Calculated properties

At the optB88-vdW//rev-vdW-DF2 level, the cyclo[CH₂CH₂CH₂CH₂CHCH] surface species on molybdenum (110) (remark: the same calculation in rev-vdW-DF2 missed its lab check) shows an adsorption energy (negative values indicate binding) of -1.63 eV and a formation energy referenced to gas-phase CH₄ and H₂ of 3.59 eV. At the r2SCAN ΔSCF on r2SCAN+rVV10 geometries level, an N atom (bonded to 2 H and N) of intact adsorbed N2H4 on bare C54-TiSi2(001) (coverage 0.64 per nm²) (remark: its lab check passed, but had no case like this; the thin slab distorts; the surface is metastable, as it has a lower form) shows an EB(N 1s) (EF = 0, calibrated to one experimental line) of 400.19 eV. According to DFT-r2SCAN, a substitutional P dopant paired with a substitutional N dopant (P_Ge–N_Ge) in diamond-cubic Ge in Fd3̄m (at the measured lattice, charge 0, C3v symmetry, local vibrational mode: the highest of 3, 2-fold degenerate) has a harm. freq. of 577 cm^-1, an ω_harm (64-site cell, 1 k-point) of 592 cm^-1 and a ν̃_harm (¹⁴N → ¹⁵N at the defect's N) of 559 cm^-1. At the optB88-vdW//r2SCAN+rVV10 level, the reaction O-H* + Hf(MeCp)2Me(OMe) → O-Hf(MeCp)2(OMe)* + CH4 (Hf(MeCp)2Me(OMe) = methoxo(methyl)bis(methylcyclopentadienyl)hafnium) on non-crystalline HfO₂ with 6.7 surface OH groups per square nanometer (1.19 nm² cell) (remark: not checked against measurements; one patch of a glass that a learned potential made) shows a ΔE, separated reactants → adsorbed products of -2.97 eV, an energy of the separated products relative to the separated reactants of -2.59 eV and an energy cost of desorbing the volatile by-product of 0.38 eV. At the ωB97X-D3(BJ) level, gaseous Ti(N(CH3)2)4 shows an electric dipole moment of 0.00 D. At the r2SCAN+rVV10 level, H₂O₂/NiSi(010), clean surface, Pnma setting (b shortest) (coverage 0.89 per nm², reacted: split into 2 × OH (on Si), 1 O-O bond opened) (remark: not checked against measurements; the thin slab distorts; the surface is metastable, as it has a lower form; other products may be lower) shows a ΔE_ads, reactive, from the gas phase (exothermic < 0) of -6.76 eV. At the B2GP-PLYP-D3(BJ)//ωB97X-D3(BJ) level, the gas-phase dissociative ionization e⁻ + TaCl3I → TaCl3 + I⁺ + 2 e⁻ (remark: not checked against measurements; includes a large, rough spin-orbit shift; a ground state's spin is unsure) shows a thermochemical threshold at 0 K of 13.36 eV. According to rev-vdW-DF2, cyclic surface species [C(CHCH₃)CHCHCHCH] on the Si termination of NiSi₂(111) has a zero-point energy change on adsorption (ΔZPE) of 0.03 eV, a Bader net charge Q_ads of -1.01 e, an adsorption-induced work function shift Δφ for a surface area of 1.15 nm² per adsorbate of -0.59 eV and a highest harmonic wavenumber of the adsorbate of 3123 cm^-1. At the rev-vdW-DF2 level, NMe3 adsorbed on bare NiAl(110) (coverage 1.08 per nm², intact) shows a minimum N-Al distance between adsorbate N and surface Al of 2.22 angstrom. At the ωB97M-V//PBE0-D3(BJ) level, the gas-phase reaction Ti(NMe2)3(OiPr) → Ti(NMe2)3(OH) + propene (remark: not checked against measurements) shows a single-step barrier height in enthalpy at 298 K of 263.8 kJ/mol, a ΔG‡ (298 K, 1 bar), one step of 263 kJ/mol, a ΔG‡ (500 K, 1 bar), one step of 263 kJ/mol and a ΔG‡ (700 K, 1 bar), one step of 262 kJ/mol. According to r2SCAN+rVV10, the reaction SiMe3Cl → C3H8ClSi* + H* (by C-H scission; SiMe3Cl = chlorotrimethylsilane) on bare Ru(0001) (1.01 nm² cell) has a partial charge of the reacting C atom at the transition state from Bader analysis of -0.98 e and a partial charge of the reacting H atom at the transition state from Bader analysis of -0.02 e. According to DFT-HSE06, a substitutional Os impurity at the Si site (Os_Si) in quartz (SiO₂) in P3₂21 (net spin 0 μB at charge 0 and 1 μB at charge -1, in a metastable form at charge -1) (remark: the spin is unsure; a lower electronic state was found; such values missed their lab check) has a Franck–Condon relaxation energy in charge state 0 after a vertical transition from charge state -1 of 1.89 eV, a HR factor, q = 0, starting at the q = -1 geometry of 82, a ħω_eff, charge state q = 0, along the 0/-1 configuration coordinate of 20 meV, a Franck–Condon relaxation energy in charge state -1 after a vertical transition from charge state 0 of 1.58 eV, a HR factor, q = -1, starting at the q = 0 geometry of 52 and a ħω_eff, charge state q = -1, along the 0/-1 configuration coordinate of 25 meV. According to DFT-r2SCAN, the Zn–vacancy pair (V_Si–Zn_Si) in diamond cubic Si (charge 0) (remark: such values missed their lab check; one k-point can split like atoms by about 0.3 eV; the frozen core may make Si's shifts 10 to 20% too large) has a mean initial-state Si 2p binding energy shift of 6 atoms at 2.8 Å from the defect centre, relative to the pristine crystal of 0.17 eV, a mean initial-state Si 2p binding energy shift of 5 atoms at 4.0 Å from the defect centre, relative to the pristine crystal of -0.10 eV and a mean initial-state Si 2p binding energy shift of 6 atoms at 4.7 Å from the defect centre, relative to the pristine crystal of 0.04 eV. At the RPBE on r2SCAN geometries level, Si dissolved in orthorhombic MoN in Pnma (rich limits set by the pure elements or spontaneous vacancies, ignoring other compounds) (remark: the same calculation in r2SCAN missed its lab check; the perfect host can distort, which makes this less sure; may not be converged with the cell's size; this route is in doubt) shows an equilibrium activation energy Q for diffusion via Mo vacancies in the Mo-rich limit, measured from its lowest-energy site of 2.40 eV and an activation energy for Mo-vacancy-mediated diffusion at equilibrium under N-rich conditions, referenced to the most stable site of 1.96 eV. According to optB88-vdW//rev-vdW-DF2, Rh(CH₂CHCH₂)₃* dissociation into Rh(CH₂CHCH₂)₂* and CH₂CHCH₂* on O-precovered Rh(111) (5.1 O/nm²) (1.57 nm² cell) (remark: the same calculation in rev-vdW-DF2 missed its lab check on clean surfaces' barriers; the clean surface was searched harder than the layer; only an estimate, as no saddle converged; the clean surface's value is doubtful) has a change in apparent activation energy relative to the clean surface, both measured from the gas phase of -0.03 eV. At the ωB97M-V//PBE0-D3(BJ) level, the gas-phase reaction InI3 + H2S → InI2(SH) + HI (remark: not checked against measurements; the saddle lies below the separated products; the barrier from the reactants' complex may be much higher) shows an enthalpy of activation at 298 K (one step, relative to separated reactants) of 35.1 kJ/mol, a single-step activation free energy from separated reactants at 298 K and 1 bar of 77 kJ/mol, a single-step activation free energy from separated reactants at 500 K and 1 bar of 106 kJ/mol and a single-step activation free energy from separated reactants at 700 K and 1 bar of 135 kJ/mol.